First-principles data

Compound & Space group & System & Method & Remark & Result & measured \\
\hline
Zn2GaO2N & R3m & temperature: 300 & Boltzmann equation in r2SCAN & - & mean lattice thermal conductivity in r2SCAN at 300 K 43.4 W/(m K); lattice thermal conductivity in its worst direction at 300 K by the Boltzmann equation in r2SCAN 33.79 W/(m K); ratio of the best direction's lattice thermal conductivity to the worst's at 300 K by the Boltzmann equation in r2SCAN 1.43; mean width of the phonons, as a share of their frequency, at 300 K by the Boltzmann equation in r2SCAN 0.78 %; share of the lattice thermal conductivity that is tunnelling between modes at 300 K by the Boltzmann equation in r2SCAN 0.36 % & - \\
kesterite CZGS & - & temperature: 300 & Boltzmann equation in r2SCAN & - & mean lattice thermal conductivity in r2SCAN at 300 K 8.4 W/(m K); lattice thermal conductivity in its worst direction at 300 K by the Boltzmann equation in r2SCAN 8.39 W/(m K); ratio of the best direction's lattice thermal conductivity to the worst's at 300 K by the Boltzmann equation in r2SCAN 1.01; mean width of the phonons, as a share of their frequency, at 300 K by the Boltzmann equation in r2SCAN 2.86 %; share of the lattice thermal conductivity that is tunnelling between modes at 300 K by the Boltzmann equation in r2SCAN 1.70 % & - \\
β-NaFeO2-type zinc germanium nitride & - & temperature: 300 & Boltzmann equation in r2SCAN & - & mean lattice thermal conductivity in r2SCAN at 300 K 63.0 W/(m K); lattice thermal conductivity in its worst direction at 300 K by the Boltzmann equation in r2SCAN 60.92 W/(m K); ratio of the best direction's lattice thermal conductivity to the worst's at 300 K by the Boltzmann equation in r2SCAN 1.07; mean width of the phonons, as a share of their frequency, at 300 K by the Boltzmann equation in r2SCAN 0.72 %; share of the lattice thermal conductivity that is tunnelling between modes at 300 K by the Boltzmann equation in r2SCAN 0.33 % & - \\
HfZr₂GeO₈ & #121 & temperature: 300 & Boltzmann equation in r2SCAN & - & mean lattice thermal conductivity in r2SCAN at 300 K 4.9 W/(m K); lattice thermal conductivity in its worst direction at 300 K by the Boltzmann equation in r2SCAN 4.28 W/(m K); ratio of the best direction's lattice thermal conductivity to the worst's at 300 K by the Boltzmann equation in r2SCAN 1.23; mean width of the phonons, as a share of their frequency, at 300 K by the Boltzmann equation in r2SCAN 2.13 %; share of the lattice thermal conductivity that is tunnelling between modes at 300 K by the Boltzmann equation in r2SCAN 8.91 % & - \\
Cu3Pd2PtO6 & Pmna & temperature: 300 & Boltzmann equation in r2SCAN & without scattering by spins & mean lattice thermal conductivity in r2SCAN at 300 K 42.9 W/(m K); lattice thermal conductivity in its worst direction at 300 K by the Boltzmann equation in r2SCAN 29.63 W/(m K); ratio of the best direction's lattice thermal conductivity to the worst's at 300 K by the Boltzmann equation in r2SCAN 1.71 & - \\
Ga₃Al₅O₁₂ & #8 & temperature: 300 & Boltzmann equation in r2SCAN & - & mean lattice thermal conductivity in r2SCAN at 300 K 22.6 W/(m K); lattice thermal conductivity in its worst direction at 300 K by the Boltzmann equation in r2SCAN 15.29 W/(m K); ratio of the best direction's lattice thermal conductivity to the worst's at 300 K by the Boltzmann equation in r2SCAN 2.20; mean width of the phonons, as a share of their frequency, at 300 K by the Boltzmann equation in r2SCAN 0.87 %; share of the lattice thermal conductivity that is tunnelling between modes at 300 K by the Boltzmann equation in r2SCAN 2.03 % & - \\
Sc2O3 & Pbcn & temperature: 300 & Boltzmann equation in r2SCAN & - & mean lattice thermal conductivity in r2SCAN at 300 K 9.4 W/(m K); lattice thermal conductivity in its worst direction at 300 K by the Boltzmann equation in r2SCAN 8.96 W/(m K); ratio of the best direction's lattice thermal conductivity to the worst's at 300 K by the Boltzmann equation in r2SCAN 1.12; mean width of the phonons, as a share of their frequency, at 300 K by the Boltzmann equation in r2SCAN 1.89 %; share of the lattice thermal conductivity that is tunnelling between modes at 300 K by the Boltzmann equation in r2SCAN 8.05 % & Sc2O3 (Ia-3): thermal conductivity = 16.5 W/(m K) (single crystal) \\
BaGeSi & #62 & temperature: 300 & Boltzmann equation in r2SCAN & - & mean lattice thermal conductivity in r2SCAN at 300 K 1.11 W/(m K); lattice thermal conductivity in its worst direction at 300 K by the Boltzmann equation in r2SCAN 1.02 W/(m K); ratio of the best direction's lattice thermal conductivity to the worst's at 300 K by the Boltzmann equation in r2SCAN 1.18; mean width of the phonons, as a share of their frequency, at 300 K by the Boltzmann equation in r2SCAN 2.43 %; share of the lattice thermal conductivity that is tunnelling between modes at 300 K by the Boltzmann equation in r2SCAN 9.98 % & - \\